First-principles data

Ag5SbO4 (C2/m)
functional: r2SCAN
real part ε_1 of the complex permittivity for 633 nm light: 4.2
imaginary dielectric function ε_2(633 nm): 4.6